Relaxed structures from a DFT study of these cases:
- an O vacancy with added 2 H near the interface of amorphous ZrO2 on amorphous SiO2
- an O vacancy near the interface of amorphous ZrO2 on amorphous SiO2

They can include metastable forms and reference structures, such as a clean host or a free molecule. Learned potentials proposed many of the starting structures, and made any amorphous part.

A periodic cell (H2O149Si35Zr40, charge +1, net moment 1 μB), relaxed in r2SCAN:
226
Lattice="11 0 0 0 11 0 0 0 24.5741" pbc="T T T"
O 7.011 3.677 0.088
Zr 8.023 7.354 0.072
Si 7.981 2.367 0.171
Zr 3.235 10.784 0.226
O 0.67 8.695 0.443
O 1.166 3.284 0.545
O 7.027 1.254 0.944
Zr 4.3 7.601 0.879
O 9.299 2.799 1.05
Zr 10.592 4.686 1.158
O 6.22 8.007 1.208
O 1.552 0.293 1.281
Zr 10.746 10.336 1.254
O 9.01 8.72 1.385
O 8.691 5.864 1.473
Zr 7.243 10.074 1.485
O 3.944 0.879 1.873
O 9.035 0.145 2.029
O 3.303 9.235 1.97
Zr 2.222 2.165 2.07
O 0.609 5.967 2.317
O 4.196 3.37 2.47
O 3.455 6.688 2.498
Zr 5.681 1.956 2.649
O 5.812 10.767 2.941
O 0.227 1.636 2.997
O 7.384 3.042 2.997
O 0.215 9.152 2.962
Zr 9.255 1.939 3.121
O 9.814 4.182 3.232
Zr 7.852 5.039 3.199
Zr 1.709 7.726 3.264
O 7.518 9.104 3.314
O 1.686 3.636 3.414
Zr 9.354 8.296 3.43
Zr 3.727 10.478 3.55
Zr 3.94 5.029 3.679
O 5.928 5.484 3.703
O 2.61 1.088 3.999
O 8.182 0.625 4.397
Zr 0.361 5.09 4.369
O 8.355 6.665 4.363
O 10.953 7.201 4.506
O 5.407 1.667 4.609
O 2.753 8.811 4.614
O 2.208 6.034 4.658
Zr 6.717 10.103 4.883
Zr 1.113 2.071 4.992
O 9.97 2.4 5.23
O 4.701 10.23 5.319
O 3.868 3.835 5.386
O 9.207 9.13 5.351
O 7.61 4.438 5.523
O 0.263 0.22 5.58
O 6.166 8.189 5.571
O 4.465 6.314 5.695
Zr 6.548 6.211 5.834
O 1.255 3.914 5.864
Zr 9.219 0.409 6.126
O 10.171 5.376 6.09
Zr 4.441 2.064 6.284
Zr 9.86 7.41 6.332
Zr 4.178 8.405 6.286
Zr 9.068 3.696 6.639
Zr 2.796 5.198 6.629
O 2.35 1.5 6.73
O 7.33 10.669 6.761
O 8.091 6.827 7.184
O 0.488 8.311 7.18
Zr 1.011 10.394 7.208
O 8.428 1.88 7.277
O 5.919 2.82 7.495
O 2.796 9.578 7.571
O 4.844 0.553 7.698
O 3.361 6.943 7.764
O 10.002 10.478 7.84
O 3.421 3.757 8.038
O 1.235 5.693 7.961
O 0.127 3.092 8.142
O 5.134 8.784 8.076
O 5.911 5.778 8.165
Zr 6.815 0.964 8.312
O 8.893 4.321 8.595
Zr 1.933 2.315 8.656
Zr 1.668 7.632 8.757
O 1.091 0.463 8.934
Zr 5.299 3.885 9.177
Zr 7.86 6.112 9.151
Zr 4.079 10.417 9.218
Zr 10.935 4.724 9.278
O 9.898 6.655 9.301
Zr 4.881 7.373 9.443
H 3.153 5.274 9.59
O 8.511 1.061 9.738
O 3.466 1.473 9.73
O 6.145 10.478 9.7
O 6.888 7.66 9.917
O 3.195 8.505 9.864
O 0.462 8.978 9.909
Zr 10.208 10.784 9.882
O 6.162 2.232 10.035
O 3.832 5.559 10.226
O 6.934 4.628 10.291
O 1.487 3.601 10.438
O 1.152 6.322 10.417
Zr 8.114 2.908 10.633
O 9.122 9.262 10.852
O 9.949 3.843 10.995
Zr 10.486 7.61 11.059
Zr 7.092 9.408 11.127
O 10.764 0.98 11.357
O 4.046 10.77 11.444
O 5.097 8.429 11.459
Zr 4.093 1.963 11.664
O 8.809 6.555 11.727
Zr 0.328 2.709 11.979
Zr 2.276 5.494 12.048
H 3.53 3.888 12.162
Si 4.215 9.461 12.383
O 7.297 10.916 12.351
O 8.007 2.428 12.512
O 2.242 1.73 12.62
O 0.735 7.028 12.682
O 5.525 1.79 12.997
O 7.261 8.156 13.073
O 2.8 9.055 13.06
Si 7.058 1.28 13.18
O 1.023 4.388 13.215
Si 8.361 6.934 13.224
O 3.454 6.278 13.416
O 5.226 9.739 13.651
O 9.631 7.642 13.956
Si 1.687 1.413 14.137
O 0.33 2.33 14.135
O 7.747 5.766 14.133
Si 0.175 7.174 14.219
Si 6.278 8.707 14.31
O 1.313 10.862 14.276
Si 2.07 9.45 14.465
O 7.474 1.02 14.726
O 9.547 4.002 14.672
Si 0.184 4.168 14.756
Si 4.366 6.22 14.753
O 5.513 7.38 14.786
O 4.978 4.718 14.866
O 0.967 8.379 14.91
O 0.303 5.826 15.035
O 2.792 1.867 15.189
Si 8.33 4.83 15.34
O 7.279 9.444 15.338
O 3.167 9.543 15.628
Si 7.814 10.918 15.845
O 7.157 3.891 15.951
O 3.562 6.466 16.149
Si 5.552 3.921 16.171
O 0.666 3.75 16.252
O 9.379 10.977 16.29
O 4.994 2.414 16.364
O 8.839 5.793 16.542
Si 3.492 1.904 16.654
O 7.05 0.226 17.231
O 0.503 1.27 17.184
Si 3.499 9.903 17.157
O 3.36 0.484 17.378
O 5.047 9.62 17.407
Si 1.02 2.803 17.498
O 4.982 4.697 17.489
Si 10.101 0.565 17.628
O 2.631 2.876 17.618
Si 4.266 6.151 17.587
O 5.498 7.14 17.882
Si 9.004 5.748 18.148
O 2.615 9.026 18.17
Si 6.277 10.232 18.223
O 9.25 1.713 18.413
O 10.338 6.529 18.617
O 8.937 4.235 18.663
O 3.171 6.445 18.74
O 7.14 8.95 18.715
O 10.297 10.404 18.74
O 0.335 3.239 18.902
O 7.798 6.442 18.915
Si 6.593 7.454 19.013
Si 9.762 3.005 19.253
Si 2.672 7.89 19.324
O 5.895 0.078 19.543
O 1.22 7.726 19.933
Si 10.709 7.215 20.034
Si 9.807 10.122 20.266
O 9.819 8.517 20.433
O 5.991 7.245 20.498
O 3.668 8.407 20.51
O 8.327 10.681 20.59
Si 6.883 0.374 20.784
O 9.515 2.84 20.851
O 7.058 1.963 20.955
O 10.523 6.123 21.232
O 10.811 10.891 21.298
Si 4.705 7.549 21.418
Si 8.19 2.767 21.782
O 3.905 6.228 21.897
O 7.633 4.237 22.148
O 6.158 10.811 22.113
O 1.027 7.498 22.747
O 5.294 8.386 22.696
Si 0.341 0.336 22.753
O 0.917 1.871 22.759
Si 10.657 6.569 22.791
O 2.497 4.112 22.947
O 5.096 4.169 22.961
Si 3.787 5.118 23.084
O 1.637 10.289 23.087
O 8.428 2.005 23.215
O 9.392 7.438 23.253
Si 6.059 9.707 23.255
Si 6.604 4.58 23.36
Si 1.89 2.8 23.685
Si 1.525 8.694 23.676
O 6.733 6.117 23.761
O 10.757 5.365 23.883
O 10.351 0.052 23.974
O 7.475 9.377 23.974
O 3.097 8.671 24.081
O 3.035 1.804 24.279
O 3.811 5.929 24.479
O 5.226 10.281 24.546

A periodic cell (H2O149Si35Zr40), relaxed in r2SCAN:
226
Lattice="11 0 0 0 11 0 0 0 24.5741" pbc="T T T"
O 7.018 3.667 0.073
Zr 8.039 7.352 0.103
Si 8.007 2.368 0.187
Zr 3.253 10.767 0.243
O 1.21 3.287 0.544
O 0.716 8.688 0.471
O 7.047 1.242 0.93
Zr 4.312 7.577 0.921
O 9.315 2.801 1.074
Zr 10.608 4.668 1.179
O 6.233 7.991 1.242
O 1.56 0.3 1.288
Zr 10.766 10.331 1.286
O 8.7 5.815 1.436
O 9.014 8.706 1.423
Zr 7.255 10.07 1.517
O 3.94 0.871 1.882
O 9.05 0.143 2.038
O 3.318 9.23 1.967
Zr 2.23 2.169 2.094
O 0.599 5.965 2.334
O 4.18 3.355 2.478
O 3.438 6.668 2.511
Zr 5.676 1.95 2.646
O 5.799 10.75 2.932
O 0.227 1.633 3.009
O 7.388 3.028 2.981
O 0.224 9.149 2.983
Zr 9.254 1.933 3.154
O 9.81 4.177 3.244
Zr 7.85 5.025 3.167
Zr 1.699 7.702 3.279
O 1.673 3.64 3.423
O 7.534 9.157 3.362
Zr 9.346 8.32 3.482
Zr 3.721 10.474 3.558
Zr 3.917 5.004 3.727
O 5.922 5.457 3.679
O 2.614 1.093 4.018
O 8.339 6.657 4.3
O 8.187 0.634 4.415
Zr 0.346 5.083 4.398
O 10.95 7.199 4.53
O 5.431 1.64 4.579
O 2.746 8.811 4.609
O 2.189 6.021 4.679
Zr 6.678 10.165 4.93
Zr 1.09 2.059 5.012
O 9.939 2.414 5.255
O 3.818 3.774 5.381
O 9.221 9.113 5.404
O 4.652 10.279 5.354
O 0.209 0.219 5.545
O 7.59 4.43 5.53
O 6.127 8.21 5.529
O 4.458 6.262 5.664
Zr 6.531 6.212 5.773
O 1.216 3.899 5.887
O 10.147 5.369 6.102
Zr 9.174 0.433 6.19
Zr 4.376 1.951 6.256
Zr 4.17 8.377 6.294
Zr 9.9 7.408 6.361
O 2.29 1.447 6.72
Zr 9.035 3.696 6.668
Zr 2.785 5.132 6.683
O 7.277 10.778 6.776
O 8.079 6.878 7.103
Zr 1.035 10.358 7.122
O 0.521 8.287 7.206
O 8.504 1.89 7.41
O 5.763 2.808 7.452
O 2.818 9.556 7.526
O 4.806 0.554 7.738
O 3.341 6.926 7.72
O 10.018 10.461 7.842
O 3.357 3.664 8.032
O 1.211 5.669 7.986
O 5.937 5.762 8.045
O 5.127 8.756 8.068
O 0.123 3.057 8.22
Zr 6.747 1.149 8.429
O 8.904 4.357 8.616
Zr 1.913 2.269 8.716
Zr 1.679 7.557 8.789
O 1.165 0.352 8.854
Zr 7.857 6.154 9.017
Zr 5.298 3.948 9.14
Zr 4.043 10.351 9.167
Zr 10.923 4.714 9.335
O 9.88 6.655 9.28
Zr 4.873 7.292 9.458
O 3.407 1.374 9.777
O 6.071 10.502 9.804
Zr 10.341 10.687 9.841
O 6.922 7.686 9.851
O 3.207 8.436 9.86
O 0.509 8.969 9.914
O 8.392 1.015 9.956
O 3.95 5.578 10.192
O 5.8 2.352 10.328
O 6.867 4.853 10.341
O 1.489 3.623 10.488
O 1.135 6.296 10.513
Zr 7.971 3.194 10.568
H 8.076 0.671 10.838
O 9.112 9.263 10.809
O 9.909 3.876 11.007
O 10.915 1.035 11.127
Zr 10.46 7.623 11.074
Zr 7.063 9.326 11.123
O 5.127 8.305 11.457
O 3.88 10.591 11.475
H 3.884 3.676 11.564
Zr 2.577 5.183 11.64
Zr 4.198 1.689 11.656
O 8.899 6.622 11.95
Zr 0.218 2.706 12.072
O 7.45 10.965 12.217
Si 4.202 9.289 12.374
O 7.968 2.479 12.484
O 2.336 1.933 12.55
O 0.485 7.501 12.761
Si 7.133 1.265 13.144
O 5.541 1.593 13.084
O 7.283 8.209 13.13
O 3.485 5.953 13.239
O 2.939 8.694 13.184
O 0.998 4.382 13.254
Si 8.375 7.001 13.407
O 5.263 9.75 13.552
O 0.251 1.896 13.937
Si 1.785 1.429 14.015
O 1.92 10.85 14.133
O 7.672 5.81 14.233
Si 0.092 7.478 14.318
Si 6.206 8.68 14.306
O 9.483 7.703 14.365
Si 2.274 9.352 14.52
O 9.641 4.19 14.565
Si 4.346 6.075 14.595
O 5.393 7.334 14.605
O 7.566 0.915 14.672
Si 0.244 4.548 14.719
O 5.065 4.63 14.802
O 0.925 8.649 15.036
O 2.735 2.113 15.112
O 0.443 6.111 15.073
Si 8.346 4.811 15.329
O 7.105 9.394 15.438
O 3.346 9.306 15.724
O 7.215 3.795 15.917
Si 7.711 10.869 15.873
O 3.549 6.336 16.002
O 0.678 3.802 16.084
Si 5.601 3.885 16.143
O 4.956 2.418 16.39
O 9.242 10.88 16.421
Si 3.415 1.969 16.566
O 8.892 5.672 16.586
O 3.2 0.489 17.139
O 0.367 1.345 17.086
O 6.833 0.285 17.166
Si 3.402 9.908 17.217
Si 0.936 2.866 17.366
O 5.066 4.743 17.43
Si 4.324 6.197 17.43
Si 10.041 0.582 17.649
O 2.542 2.882 17.584
O 5.568 7.216 17.617
O 4.849 9.693 17.83
Si 8.955 5.716 18.191
O 2.402 9.101 18.192
Si 6.219 10.338 18.306
O 9.183 1.718 18.453
O 3.272 6.562 18.602
O 0.222 3.355 18.74
O 10.312 6.443 18.664
O 7.131 9.044 18.666
O 8.769 4.242 18.804
O 7.776 6.548 18.837
O 10.367 10.471 18.781
Si 6.552 7.539 18.858
Si 9.712 3.032 19.253
Si 2.642 7.913 19.278
O 5.99 0.205 19.632
O 1.25 7.544 19.929
Si 10.712 7.157 20.054
O 5.868 7.277 20.299
Si 9.879 10.126 20.291
O 9.891 8.516 20.41
O 3.591 8.453 20.491
O 8.4 10.677 20.643
Si 6.995 0.439 20.862
O 9.63 2.861 20.871
O 7.186 2.026 20.993
O 10.494 6.106 21.278
Si 4.681 7.598 21.339
O 10.889 10.867 21.329
Si 8.316 2.82 21.824
O 3.928 6.269 21.882
O 7.748 4.287 22.186
O 6.262 10.909 22.195
O 5.352 8.457 22.556
Si 0.393 0.327 22.788
O 0.96 1.865 22.778
Si 10.667 6.57 22.826
O 1.035 7.502 22.756
O 2.559 4.106 22.942
O 5.16 4.203 22.886
Si 3.839 5.135 23.056
O 1.687 10.279 23.123
O 8.525 2.037 23.244
O 9.415 7.452 23.289
Si 6.093 9.724 23.25
Si 6.653 4.6 23.352
Si 1.945 2.798 23.693
Si 1.564 8.674 23.699
O 6.748 6.135 23.762
O 10.786 5.363 23.906
O 10.386 0.032 23.989
O 7.485 9.357 23.995
O 3.14 8.627 24.079
O 3.081 1.788 24.271
O 3.872 5.917 24.467
O 5.232 10.257 24.537

A periodic cell (H2O149Si35Zr40, charge +1, net moment 1 μB), relaxed in r2SCAN:
226
Lattice="11 0 0 0 11 0 0 0 24.5741" pbc="T T T"
O 7.042 3.695 0.118
Zr 8.05 7.378 0.092
Si 8.019 2.384 0.214
Zr 3.274 10.767 0.257
O 0.756 8.684 0.493
O 1.223 3.303 0.559
O 7.059 1.254 0.95
Zr 4.336 7.581 0.923
O 9.327 2.817 1.105
Zr 10.631 4.671 1.173
O 1.577 0.291 1.316
O 6.25 8.014 1.259
Zr 10.78 10.324 1.286
O 8.727 5.838 1.434
O 9.028 8.725 1.417
Zr 7.263 10.085 1.511
O 3.97 0.864 1.899
O 3.341 9.23 1.975
O 9.069 0.15 2.052
Zr 2.255 2.164 2.093
O 0.61 5.967 2.35
O 4.195 3.344 2.492
O 3.443 6.675 2.516
Zr 5.69 1.945 2.706
O 0.247 1.663 3.026
O 7.404 3.014 3.01
O 0.215 9.137 2.998
O 5.834 10.781 2.965
Zr 7.86 5.01 3.115
Zr 9.276 1.926 3.163
O 9.816 4.185 3.259
Zr 1.695 7.701 3.273
O 1.722 3.658 3.438
O 7.548 9.15 3.356
Zr 9.348 8.294 3.464
Zr 3.727 10.473 3.563
Zr 3.897 5.003 3.699
O 5.925 5.437 3.654
O 2.61 1.082 4.003
O 8.316 6.627 4.295
O 8.205 0.623 4.445
Zr 0.349 5.077 4.403
O 10.928 7.178 4.542
O 2.718 8.818 4.618
O 5.414 1.675 4.663
O 2.186 6.032 4.69
Zr 6.712 10.134 4.935
Zr 1.127 2.06 5.02
O 9.958 2.398 5.273
O 4.698 10.212 5.311
O 3.852 3.83 5.403
O 9.225 9.089 5.403
O 7.577 4.388 5.534
O 6.171 8.185 5.537
O 0.243 0.217 5.568
O 4.468 6.28 5.642
Zr 6.528 6.19 5.69
O 1.231 3.909 5.896
O 10.148 5.346 6.137
Zr 9.2 0.419 6.2
Zr 4.184 8.367 6.252
Zr 4.435 2.087 6.359
Zr 9.87 7.381 6.364
Zr 9.024 3.667 6.646
O 2.361 1.509 6.71
Zr 2.78 5.155 6.669
O 7.319 10.72 6.807
O 8.043 6.802 7.101
Zr 1.035 10.238 7.08
O 0.532 8.192 7.227
O 8.485 1.86 7.42
O 2.881 9.617 7.434
O 5.865 2.868 7.626
O 4.872 0.552 7.696
O 3.285 6.958 7.672
O 10.03 10.402 7.839
O 3.375 3.646 8.028
O 1.242 5.576 8.066
O 5.835 5.728 8.138
O 5.135 8.741 8.054
O 0.084 2.997 8.202
Zr 6.775 1.046 8.435
O 8.823 4.265 8.636
Zr 1.881 2.211 8.68
O 1.219 0.268 8.8
Zr 1.659 7.463 8.855
Zr 7.808 6.088 8.995
Zr 4.013 10.34 9.102
Zr 5.135 3.967 9.266
Zr 10.879 4.647 9.334
O 9.837 6.564 9.3
Zr 4.868 7.3 9.43
O 3.449 1.378 9.716
O 3.183 8.447 9.814
O 6.055 10.466 9.814
Zr 10.364 10.622 9.825
O 6.928 7.622 9.884
O 0.483 8.893 9.902
O 8.439 0.923 9.974
O 3.862 5.601 10.137
O 5.895 2.288 10.27
O 6.826 4.736 10.309
O 1.471 3.572 10.457
Zr 7.992 3.101 10.574
O 1.095 6.241 10.59
O 9.089 9.22 10.796
H 8.123 0.579 10.862
O 9.898 3.818 11.013
O 0.007 1.004 11.053
Zr 10.399 7.581 11.096
Zr 7.045 9.282 11.148
H 3.977 3.617 11.235
O 5.101 8.27 11.433
O 3.844 10.561 11.443
Zr 4.237 1.621 11.606
Zr 2.528 5.101 11.63
Zr 0.227 2.649 12.057
O 8.913 6.58 12.067
O 7.482 10.928 12.215
Si 4.182 9.261 12.349
O 2.422 2 12.53
O 8.012 2.427 12.478
O 0.43 7.681 12.758
O 5.571 1.58 13.038
Si 7.154 1.225 13.142
O 0.995 4.373 13.191
O 3.494 5.877 13.18
O 7.275 8.197 13.162
O 2.956 8.65 13.199
Si 8.386 7.023 13.509
O 5.27 9.745 13.495
O 0.315 1.83 13.893
Si 1.872 1.449 13.994
O 2.09 10.876 14.089
Si 0.09 7.573 14.324
Si 6.169 8.675 14.312
O 7.688 5.863 14.379
O 9.482 7.778 14.441
O 9.638 4.183 14.457
Si 2.335 9.365 14.532
Si 4.324 6.043 14.559
O 5.341 7.328 14.572
O 7.555 0.894 14.673
Si 0.231 4.583 14.656
O 5.073 4.617 14.785
O 0.451 6.15 14.965
O 2.76 2.195 15.093
O 0.961 8.712 15.057
Si 8.388 4.754 15.346
O 7.041 9.399 15.46
O 3.406 9.31 15.738
O 7.214 3.781 15.927
O 3.475 6.299 15.932
Si 7.674 10.867 15.898
O 0.672 3.835 16.011
Si 5.598 3.908 16.155
O 4.922 2.461 16.456
O 9.2 10.895 16.458
Si 3.372 2.013 16.578
O 9.107 5.442 16.613
O 3.075 0.516 17.072
O 0.293 1.417 17.074
O 6.794 0.322 17.168
Si 3.362 9.949 17.227
Si 0.874 2.933 17.332
O 5.081 4.837 17.399
Si 4.215 6.222 17.386
O 2.479 2.925 17.578
O 5.327 7.378 17.615
Si 9.988 0.644 17.67
O 4.766 9.865 17.94
Si 8.916 5.715 18.186
O 2.367 9.085 18.156
Si 6.185 10.422 18.349
O 7.614 6.572 18.426
O 9.129 1.795 18.459
O 3.115 6.5 18.542
O 0.136 3.469 18.676
O 10.191 6.539 18.708
O 7.048 9.086 18.678
Si 6.451 7.578 18.766
O 10.339 10.549 18.81
O 8.687 4.333 18.981
Si 2.595 7.89 19.239
Si 9.666 3.099 19.278
O 6.019 0.312 19.664
O 1.204 7.603 19.934
Si 10.667 7.219 20.083
O 5.908 7.211 20.252
Si 9.873 10.185 20.322
O 3.616 8.388 20.412
O 9.856 8.576 20.454
O 8.406 10.75 20.691
Si 7.005 0.517 20.905
O 9.664 2.871 20.897
O 7.197 2.101 21.052
O 10.484 6.143 21.291
Si 4.717 7.574 21.287
O 10.915 10.896 21.347
Si 8.359 2.863 21.865
O 3.971 6.265 21.885
O 6.264 10.966 22.227
O 7.813 4.333 22.25
O 5.379 8.488 22.477
Si 0.419 0.34 22.805
O 0.99 1.874 22.802
Si 10.693 6.582 22.837
O 1.066 7.503 22.768
O 5.198 4.204 22.905
O 2.594 4.11 22.957
Si 3.876 5.138 23.062
O 1.71 10.285 23.146
Si 6.099 9.736 23.228
O 8.558 2.063 23.279
O 9.452 7.471 23.317
Si 6.681 4.619 23.385
Si 1.97 2.813 23.712
Si 1.593 8.675 23.711
O 6.742 6.16 23.792
O 10.811 5.365 23.909
O 10.409 0.038 24.004
O 7.489 9.364 23.983
O 3.172 8.629 24.082
O 3.091 1.805 24.326
O 3.897 5.921 24.476
O 5.244 10.242 24.536

A periodic cell (H2O149Si35Zr40, charge -1, net moment 1 μB), relaxed in r2SCAN:
226
Lattice="11 0 0 0 11 0 0 0 24.5741" pbc="T T T"
O 7.014 3.642 0.037
Zr 8.033 7.335 0.101
Si 8.001 2.343 0.163
Zr 3.245 10.75 0.251
O 0.691 8.679 0.436
O 1.212 3.273 0.537
O 7.042 1.221 0.91
Zr 4.29 7.561 0.94
O 9.31 2.769 1.042
Zr 10.585 4.657 1.163
O 6.217 7.978 1.222
O 1.544 0.295 1.284
Zr 10.762 10.307 1.269
O 8.68 5.788 1.406
O 8.998 8.688 1.42
Zr 7.253 10.056 1.518
O 3.925 0.869 1.877
O 3.346 9.238 1.941
O 9.057 0.133 2.031
Zr 2.237 2.175 2.096
O 0.569 5.97 2.281
O 4.202 3.347 2.465
O 3.423 6.652 2.527
Zr 5.681 1.939 2.621
O 7.387 3.023 2.946
O 5.778 10.74 2.92
O 0.243 1.69 3.002
O 0.223 9.16 2.979
Zr 9.255 1.94 3.144
O 9.8 4.154 3.224
Zr 7.862 5.019 3.171
Zr 1.674 7.656 3.315
O 1.75 3.686 3.416
O 7.522 9.17 3.363
Zr 9.351 8.358 3.503
Zr 3.694 10.468 3.565
Zr 3.922 4.98 3.742
O 5.921 5.455 3.663
O 2.63 1.114 4.035
Zr 0.39 5.094 4.346
O 8.318 6.678 4.293
O 8.19 0.635 4.399
O 10.926 7.212 4.526
O 5.488 1.64 4.563
O 2.776 8.83 4.613
O 2.236 6.027 4.74
Zr 6.661 10.211 4.917
Zr 1.069 2.104 5
O 9.902 2.394 5.262
O 3.853 3.765 5.404
O 9.208 9.134 5.426
O 4.63 10.349 5.384
O 0.21 0.236 5.547
O 7.578 4.444 5.519
O 6.114 8.262 5.523
O 4.495 6.287 5.682
Zr 6.547 6.252 5.736
O 1.257 3.886 5.926
O 10.15 5.355 6.083
Zr 9.172 0.448 6.186
Zr 4.378 1.894 6.208
Zr 9.916 7.401 6.347
Zr 4.17 8.396 6.302
Zr 9.028 3.716 6.65
O 2.297 1.442 6.73
Zr 2.776 5.145 6.676
O 7.252 10.822 6.768
O 8.085 6.889 7.095
Zr 1.031 10.394 7.131
O 0.516 8.316 7.201
O 8.511 1.903 7.422
O 5.757 2.795 7.415
O 2.8 9.553 7.565
O 3.351 6.938 7.738
O 4.785 0.575 7.772
O 10.012 10.487 7.849
O 1.2 5.707 7.989
O 3.372 3.698 8.072
O 5.942 5.789 8.054
O 5.124 8.776 8.087
O 0.136 3.069 8.26
Zr 6.743 1.167 8.421
O 8.921 4.388 8.605
Zr 1.941 2.292 8.684
Zr 1.683 7.596 8.776
O 1.145 0.384 8.868
Zr 7.872 6.18 9.009
Zr 5.332 3.971 9.072
Zr 4.042 10.364 9.196
Zr 10.934 4.739 9.338
O 9.883 6.684 9.303
Zr 4.873 7.302 9.469
O 3.369 1.375 9.814
O 6.076 10.523 9.813
Zr 10.341 10.713 9.847
O 6.922 7.702 9.862
O 3.211 8.442 9.887
O 0.516 8.997 9.929
O 8.377 1.039 9.963
O 3.978 5.578 10.238
O 6.885 4.877 10.322
O 5.749 2.409 10.351
O 1.504 3.657 10.514
O 1.14 6.331 10.516
Zr 7.962 3.213 10.565
H 8.068 0.695 10.847
O 9.116 9.277 10.816
O 9.905 3.889 11.007
Zr 10.479 7.646 11.085
Zr 7.069 9.345 11.12
O 10.878 1.037 11.176
O 5.135 8.327 11.481
O 3.897 10.616 11.502
Zr 4.179 1.732 11.671
Zr 2.58 5.232 11.658
H 3.836 3.709 11.755
Zr 0.233 2.736 12.05
O 8.922 6.632 11.962
O 7.449 10.977 12.234
Si 4.216 9.316 12.398
O 7.928 2.506 12.484
O 2.311 1.897 12.589
O 0.496 7.502 12.791
Si 7.115 1.281 13.149
O 5.521 1.592 13.103
O 7.294 8.217 13.133
O 2.947 8.735 13.209
O 0.99 4.404 13.252
O 3.465 6.02 13.274
Si 8.384 7.009 13.411
O 5.278 9.769 13.579
Si 1.698 1.37 14.014
O 0.218 1.989 13.959
O 1.606 10.777 14.017
O 7.664 5.819 14.226
Si 0.096 7.44 14.344
Si 6.229 8.697 14.311
O 9.489 7.699 14.384
Si 2.197 9.382 14.501
O 9.611 4.177 14.588
Si 4.341 6.12 14.615
O 5.406 7.364 14.639
O 7.565 0.94 14.681
Si 0.222 4.506 14.712
O 5.039 4.661 14.805
O 0.406 6.064 15.097
O 0.964 8.554 15.109
O 2.703 1.845 15.172
Si 8.323 4.824 15.331
O 7.146 9.405 15.433
O 3.276 9.55 15.684
O 7.191 3.805 15.91
Si 7.746 10.88 15.863
O 3.567 6.386 16.037
O 0.673 3.767 16.077
Si 5.577 3.879 16.123
O 4.948 2.402 16.328
O 9.289 10.886 16.383
Si 3.432 1.921 16.604
O 8.839 5.702 16.592
O 0.42 1.313 17.098
O 6.899 0.266 17.188
Si 3.438 9.941 17.232
O 3.312 0.527 17.391
Si 0.957 2.849 17.36
O 5.026 4.694 17.429
O 2.564 2.914 17.547
Si 4.339 6.171 17.456
Si 10.076 0.56 17.633
O 5.626 7.13 17.657
O 4.926 9.609 17.687
Si 8.971 5.705 18.193
O 2.464 9.076 18.179
Si 6.248 10.278 18.272
O 9.216 1.695 18.429
O 10.34 6.429 18.64
O 3.297 6.539 18.635
O 0.252 3.325 18.745
O 7.159 8.993 18.665
O 8.804 4.213 18.761
O 10.38 10.439 18.759
O 7.822 6.51 18.929
Si 6.588 7.491 18.901
Si 9.734 3.006 19.239
Si 2.666 7.901 19.282
O 5.964 0.122 19.607
O 1.259 7.555 19.908
Si 10.725 7.146 20.038
O 5.88 7.258 20.331
Si 9.883 10.109 20.272
O 9.895 8.5 20.391
O 3.609 8.449 20.494
O 8.397 10.656 20.598
Si 6.982 0.397 20.824
O 7.175 1.987 20.936
O 9.619 2.834 20.852
O 10.501 6.094 21.255
O 10.883 10.861 21.309
Si 4.683 7.585 21.359
Si 8.291 2.784 21.791
O 3.913 6.262 21.885
O 7.721 4.251 22.14
O 6.269 10.881 22.168
O 5.348 8.445 22.569
O 1.028 7.491 22.731
Si 0.391 0.315 22.775
O 0.958 1.853 22.762
Si 10.664 6.55 22.812
O 2.554 4.091 22.932
O 5.149 4.193 22.867
Si 3.829 5.121 23.058
O 1.683 10.264 23.101
O 8.496 2.002 23.209
Si 6.648 4.582 23.325
O 9.408 7.427 23.276
Si 6.092 9.718 23.25
Si 1.942 2.782 23.689
O 6.758 6.117 23.726
Si 1.557 8.661 23.68
O 10.79 5.332 23.869
O 10.377 0.023 23.967
O 7.484 9.349 23.99
O 3.129 8.605 24.073
O 3.081 1.771 24.253
O 3.869 5.897 24.469
O 5.226 10.274 24.514
